## caesium silver antimony chloride double perovskite [#225], +3.6% (111) biaxial strain
PBEsol+D3 results
hole mass (harmonic mean over directions): 0.427 m_e

## Ba2PCl [R-3m]
GGA-PBEsol results
remark: doubtful
hole mass (harmonic mean over directions): 1.325 m_e

## InAl2PAs2 [I-4m2], +1.5% biaxial strain in the (001) plane
r²SCAN results
hole mass (harmonic mean over directions): 0.252 m_e

## MgZnSe2 [#156], +2% (0001) biaxial strain
GGA-PBEsol results
hole mass (harmonic mean over directions): 0.340 m_e
energy relative to the unstrained cell: 5.395 meV/atom
mean in-plane stress, positive in tension: 1.814 GPa

## HfSiC2 [P3m1], -0.8% uniaxial strain along [1-100]
r²SCAN results
hole mass (harmonic mean over directions): 0.746 m_e

## Zn2STe [P-4m2], +3.6% biaxial strain in the (001) plane, other dimensions held
GGA-PBEsol results
hole mass (harmonic mean over directions): 0.211 m_e
energy relative to the unstrained cell: 21.63 meV/atom
mean in-plane stress, positive in tension: 4.216 GPa

## zinc-blende carborundum, +1.5% (110) biaxial strain
GFN1-xTB (tight binding) results
hole mass (harmonic mean over directions): 0.740 m_e
energy relative to the unstrained cell: 7.181 meV/atom
mean in-plane stress, positive in tension: 6.667 GPa
experiment: unstrained SiC (3C, F-43m): hole mass 0.45 m_e

## cubic antiperovskite Ca3NSb
r2SCAN+rVV10 results
hole mass (harmonic mean over directions): 0.205 m_e

## Al2PSb [R3m]
GGA-PBEsol results
hole mass (harmonic mean over directions): 0.224 m_e
shear modulus (Hill average): 35.23 GPa
Young's modulus (Hill average): 89.62 GPa
elastic constant C11: 117.4 GPa
elastic constant C12: 40.51 GPa

## zinc-blende SiGe, pressure: 0.5 GPa
mBJ results
hole mass (harmonic mean over directions): 0.190 m_e

## wurtzite boron monophosphide [#186], +2.4% biaxial strain in (11-20), no Poisson relaxation
DFT-LDA results
hole mass (harmonic mean over directions): 0.364 m_e

## GeSiO4 [#82]
r²SCAN results
remark: doubtful
hole mass (harmonic mean over directions): 4.984 m_e

## ScAl2N3 [P3m1], +2% uniaxial strain along [0001]
GGA-PBE results
remark: doubtful
hole mass (harmonic mean over directions): 1.030 m_e

## TiSiC2 [#115], +2% (110) biaxial strain
BLYP results
remark: doubtful
hole mass (harmonic mean over directions): 0.818 m_e

## AlBN2 [#156], -2.25% strain applied along the [1-100] axis
PBE+D4 results
hole mass (harmonic mean over directions): 0.851 m_e
energy relative to the unstrained cell: 4.889 meV/atom
uniaxial stress, positive in tension: -8.679 GPa

## gallium monophosphide, +2.4% biaxial strain in (001), no Poisson relaxation
PBE+D3(BJ) results
hole mass (harmonic mean over directions): 0.178 m_e
energy relative to the unstrained cell: 13.13 meV/atom
mean in-plane stress, positive in tension: 4.014 GPa
experiment: unstrained GaP (zincblende, F-43m): hole mass 0.5 m_e (300 K)

## LiBaAs [#187], pressure: 0.5 GPa
GGA-PBEsol results
hole mass (harmonic mean over directions): 0.129 m_e

## cubic SrF2 [Fm-3m], -0.75% biaxial strain in the (110) plane
vdW-DF-cx results
remark: doubtful
hole mass (harmonic mean over directions): 2.086 m_e

## zinc monoselenide, -0.75% (001) biaxial strain
AM05 results
hole mass (harmonic mean over directions): 0.236 m_e
energy relative to the unstrained cell: 0.536 meV/atom
mean in-plane stress, positive in tension: -0.517 GPa
experiment: unstrained ZnSe (zincblende, F-43m): hole mass 0.6 m_e (300 K)

## BeZnS2 [P-4m2]
GGA-PBEsol results
hole mass (harmonic mean over directions): 0.432 m_e
shear modulus (Hill average): 46.62 GPa
Young's modulus (Hill average): 118.9 GPa
elastic constant C11: 157.4 GPa
elastic constant C12: 36.20 GPa

## TiSi3C4 [#115], +2% (001) biaxial strain
GGA-PBEsol results
remark: doubtful
hole mass (harmonic mean over directions): 0.682 m_e

## antifluorite Rb2S [Fm-3m], at 6 GPa
GGA-PBEsol results
remark: doubtful
hole mass (harmonic mean over directions): 1.849 m_e

## YAlN2 [P3m1]
PBEsol+SOC results
hole mass (harmonic mean over directions): 1.952 m_e

## rutile-type silicon(IV) oxide, pressure: 8 GPa
r²SCAN results
hole mass (harmonic mean over directions): 1.202 m_e